DFT results

According to DFT-r2SCAN, Rb in I41/amd has a theoretical VBM–CBM gap of 0.00 eV. Experiment gives Rb (phase not stated) a band gap of 0 eV (a metal, no gap).